ferroelectric orthorhombic hafnia, Ta-on-Hf substitution neighboring a Sc-on-Hf substitution, charge -1, spin 1/2, about C1 symmetry, nucleus: Sc with 7 O at 2.12 to 2.34 Å, part of the defect, 3.67 Å from the atom with the most spin by r2SCAN on HSE06 geometries (remark: not checked against measurements; the electron may be partly the host's own) -> quadrupole coupling eQVzz/h of ⁴⁵Sc 11.1 MHz